Computed values

crystal, system, functional, remark, d_In–Se for In with CN = 4 [Å], d_In–Te for In with CN = 4 [Å], d_In–Te for In with CN = 6 [Å], d_In–Se for In with CN = 6 [Å]
single-layer α-In₂Se₃-structured In₂SeTe₂ with atomic planes Te/In/Se/In/Te from the bottom up, "relaxed from a polar start, fourfold metal below and sixfold above", r2SCAN+rVV10, not checked against measurements, 2.52, 2.83, 2.87, 2.94